## PuCe2K2S6 in C2/m
r2SCAN+rVV10 results
plasma energy ħω_p: 0.17 eV
vF,rms: 0.14 ×10⁵ m/s
electrical resistivity times electron MFP: 261 ×10⁻¹⁶ Ω m²
ωp,min: 0.03 eV
highest plasma frequency ωp in any direction: 0.23 eV
ρλ product along the best axis: 143 ×10⁻¹⁶ Ω m²

## AlPdNiMg in F-43m
r²SCAN results
plasma energy ħω_p: 7.29 eV
vF,rms: 7.88 ×10⁵ m/s
electrical resistivity times electron MFP: 7.47 ×10⁻¹⁶ Ω m²

## InNbRh2 in P4/mmm
r²SCAN results
plasma energy ħω_p: 5.61 eV
vF,rms: 5.79 ×10⁵ m/s
electrical resistivity times electron MFP: 9.65 ×10⁻¹⁶ Ω m²
ωp,min: 5.33 eV
highest plasma frequency ωp in any direction: 6.15 eV
ρλ product along the best axis: 9.50 ×10⁻¹⁶ Ω m²

## La5Ru3Ge2 in I213
r²SCAN results
plasma energy ħω_p: 1.72 eV
vF,rms: 1.58 ×10⁵ m/s
electrical resistivity times electron MFP: 30.1 ×10⁻¹⁶ Ω m²

## CrNbHf in Imma
r²SCAN results
plasma energy ħω_p: 2.72 eV
vF,rms: 2.47 ×10⁵ m/s
electrical resistivity times electron MFP: 18.0 ×10⁻¹⁶ Ω m²
ωp,min: 2.16 eV
highest plasma frequency ωp in any direction: 3.38 eV
ρλ product along the best axis: 12.5 ×10⁻¹⁶ Ω m²

## Al5Pd2TiHf2 in P4/mbm
r²SCAN results
plasma energy ħω_p: 2.79 eV
vF,rms: 3.36 ×10⁵ m/s
electrical resistivity times electron MFP: 22.6 ×10⁻¹⁶ Ω m²
ωp,min: 2.75 eV
highest plasma frequency ωp in any direction: 2.81 eV
ρλ product along the best axis: 22.3 ×10⁻¹⁶ Ω m²

## ScAuGe in P-62m
r²SCAN results
plasma energy ħω_p: 1.31 eV
vF,rms: 2.65 ×10⁵ m/s
electrical resistivity times electron MFP: 89.9 ×10⁻¹⁶ Ω m²
ωp,min: 0.94 eV
highest plasma frequency ωp in any direction: 1.83 eV
ρλ product along the best axis: 48.2 ×10⁻¹⁶ Ω m²

## Cu4TiMg2Sc in P4/mmm
r²SCAN results
plasma energy ħω_p: 4.51 eV
vF,rms: 4.21 ×10⁵ m/s
electrical resistivity times electron MFP: 11.3 ×10⁻¹⁶ Ω m²
ωp,min: 4.46 eV
highest plasma frequency ωp in any direction: 4.60 eV
ρλ product along the best axis: 10.7 ×10⁻¹⁶ Ω m²

## AuNb2Zr2 in I4/mmm
r²SCAN results
plasma energy ħω_p: 4.34 eV
vF,rms: 4.08 ×10⁵ m/s
electrical resistivity times electron MFP: 11.2 ×10⁻¹⁶ Ω m²
ωp,min: 3.50 eV
highest plasma frequency ωp in any direction: 4.70 eV
ρλ product along the best axis: 9.41 ×10⁻¹⁶ Ω m²

## Y4Mo2Al3C3 in C2/c
r²SCAN results
plasma energy ħω_p: 2.71 eV
vF,rms: 3.33 ×10⁵ m/s
electrical resistivity times electron MFP: 23.7 ×10⁻¹⁶ Ω m²
ωp,min: 1.61 eV
highest plasma frequency ωp in any direction: 3.24 eV
ρλ product along the best axis: 17.3 ×10⁻¹⁶ Ω m²

## RhNi3Ca2As4 in P-4m2
r²SCAN results
plasma energy ħω_p: 3.38 eV
vF,rms: 3.61 ×10⁵ m/s
electrical resistivity times electron MFP: 18.6 ×10⁻¹⁶ Ω m²
ωp,min: 2.64 eV
highest plasma frequency ωp in any direction: 3.69 eV
ρλ product along the best axis: 15.3 ×10⁻¹⁶ Ω m²

## LiLa2Al3 in R-3m
r²SCAN results
plasma energy ħω_p: 4.12 eV
vF,rms: 5.42 ×10⁵ m/s
electrical resistivity times electron MFP: 16.9 ×10⁻¹⁶ Ω m²
ωp,min: 2.91 eV
highest plasma frequency ωp in any direction: 4.60 eV
ρλ product along the best axis: 14.2 ×10⁻¹⁶ Ω m²

## CaNi6Ga4 in P-6m2
r²SCAN results
plasma energy ħω_p: 3.45 eV
vF,rms: 3.67 ×10⁵ m/s
electrical resistivity times electron MFP: 17.2 ×10⁻¹⁶ Ω m²
ωp,min: 3.09 eV
highest plasma frequency ωp in any direction: 3.62 eV
ρλ product along the best axis: 16.4 ×10⁻¹⁶ Ω m²

## Pr8B7Cl7 in P-1
r²SCAN results
plasma energy ħω_p: 0.97 eV
vF,rms: 1.80 ×10⁵ m/s
electrical resistivity times electron MFP: 103 ×10⁻¹⁶ Ω m²
ωp,min: 0.44 eV
highest plasma frequency ωp in any direction: 1.30 eV
ρλ product along the best axis: 62.3 ×10⁻¹⁶ Ω m²

## SnRh2Ba in Pmmn
r²SCAN results
plasma energy ħω_p: 2.99 eV
vF,rms: 3.66 ×10⁵ m/s
electrical resistivity times electron MFP: 21.8 ×10⁻¹⁶ Ω m²
ωp,min: 1.44 eV
highest plasma frequency ωp in any direction: 3.81 eV
ρλ product along the best axis: 14.7 ×10⁻¹⁶ Ω m²

## Al2IrTa3C in Fd-3m
r²SCAN results
plasma energy ħω_p: 2.61 eV
vF,rms: 3.40 ×10⁵ m/s
electrical resistivity times electron MFP: 27.0 ×10⁻¹⁶ Ω m²